{"formula": "InGeS3", "sg": "C2/m", "xc": "r2SCAN+D3(BJ)", "ΔEf [eV atom⁻¹]": -0.55}
{"formula": "Y2ScBN4", "sg": "I-4m2", "xc": "DFT-r2SCAN", "ΔEf [eV atom⁻¹]": -1.04}
{"formula": "Ga8P4As3Sb", "sg": "P3m1", "xc": "DFT-HSE06", "remark": "doubtful: it includes the strain energy of another functional's geometry", "ΔEf [eV atom⁻¹]": -0.42}
{"formula": "Co6Al5Ga3", "sg": "Pm", "case": "Pm order with 50% unlike pairs", "xc": "DFT-PBEsol", "ΔEf [eV atom⁻¹]": -0.44}
{"formula": "high-pressure clinoenstatite (MgSiO3)", "sg": "C2/c", "xc": "DFT-PBEsol", "ΔEf [eV atom⁻¹]": -2.91, "lab value": "MgSiO3 (enstatite (orthorhombic), Pbca): formation enthalpy = -1546.8 kJ/mol, or -3.2063 eV/atom (298.15 K)"}
{"formula": "Mg2AlO4", "sg": "I4/mmm", "xc": "MACE-MPA-0 (machine-learned potential)", "ΔEf [eV atom⁻¹]": -2.41}
{"formula": "YTiMoIr2", "sg": "I-4m2", "xc": "vdW-DF-cx", "remark": "doubtful: it includes the strain energy of another functional's geometry", "ΔEf [eV atom⁻¹]": -0.53}
{"formula": "Au2CuSn", "sg": "Fm-3m", "xc": "DFT-r2SCAN", "ΔEf [eV atom⁻¹]": 0.05}
{"formula": "Li2AlBSe4", "sg": "I-4", "xc": "PET-OMAD-S+D3(BJ) (machine-learned potential)", "ΔEf [eV atom⁻¹]": -0.77}
{"formula": "MnGe3Te4", "sg": "R-3m", "xc": "N12", "ΔEf [eV atom⁻¹]": 0.02}
{"formula": "ScNi4As2", "sg": "P42/mnm", "xc": "DFT-HSE06", "remark": "doubtful: it includes the strain energy of another functional's geometry", "ΔEf [eV atom⁻¹]": -0.66}
{"formula": "Li4CuBr5", "sg": "R3m", "xc": "DFT-HSE06", "ΔEf [eV atom⁻¹]": -1.50}
{"formula": "Ti2FeIr2CuGa2", "sg": "I222", "xc": "DFT-r2SCAN", "remark": "doubtful: it includes the strain energy of another functional's geometry", "ΔEf [eV atom⁻¹]": -0.57}
{"formula": "Sc3As2Se", "sg": "P-3m1", "xc": "DFT-PBEsol", "ΔEf [eV atom⁻¹]": -1.55}
{"formula": "Ta4CoW5", "sg": "P4/mmm", "xc": "DFT-HSE06", "ΔEf [eV atom⁻¹]": -0.02}
{"formula": "PuRu3B2", "sg": "P6/mmm", "xc": "DFT-r2SCAN", "ΔEf [eV atom⁻¹]": -0.49}
{"formula": "Ir6CoSi7", "sg": "P4/mmm", "xc": "MACE-MPA-0 (machine-learned potential)", "ΔEf [eV atom⁻¹]": -0.33}
{"formula": "K2Ca2SbBi", "sg": "P4mm", "xc": "DFT-HSE06", "ΔEf [eV atom⁻¹]": -0.85}
{"formula": "CaMgZn2Se4", "sg": "Imm2", "xc": "DFT-r2SCAN", "ΔEf [eV atom⁻¹]": -1.20}
{"formula": "IrMn3Ag2", "sg": "Pm", "xc": "optB88-vdW", "remark": "doubtful: it includes the strain energy of another functional's geometry", "ΔEf [eV atom⁻¹]": 0.21}
{"formula": "Ca4AuO5", "sg": "I4/m", "xc": "DFT (LDA)", "remark": "doubtful: it includes the strain energy of another functional's geometry", "ΔEf [eV atom⁻¹]": -2.78}
{"formula": "HfTi3Sn2", "sg": "P3m1", "xc": "DFT-r2SCAN", "ΔEf [eV atom⁻¹]": -0.34}
{"formula": "Sc2InTe", "sg": "R-3m", "xc": "MS2", "remark": "doubtful: it includes the strain energy of another functional's geometry", "ΔEf [eV atom⁻¹]": -0.75}
{"formula": "CaPbSn2Te4", "sg": "Imma", "case": "Imma ordered phase, 62% dissimilar pairs", "xc": "PET-OMAD-S (machine-learned potential)", "ΔEf [eV atom⁻¹]": -0.62}